First-principles data

L11 PtCu was studied in GGA-PBEsol, where its D(E) averaged from about 0.4 eV below to about 0.4 eV above EF equals 0.539 states/eV per atom.
Within GGA-PBEsol, Mo3W5Cr (space group Imm2, orthorhombic) is found to have a D(E) averaged from about 0.4 eV below to about 0.4 eV above EF of 0.585 states/eV per atom and a ΔE_mix vs. I4/mmm Mo8Cr and I4/mmm W8Cr of -5.276 meV atom⁻¹.